Calculated properties

Mn3FeSn2(PO4)6 (P1, triclinic); r²SCAN+U; energy above the convex hull 97 meV atom⁻¹; calculated density 3.83 g cm⁻³; heat of formation with spin-orbit effects included -2.223 eV atom⁻¹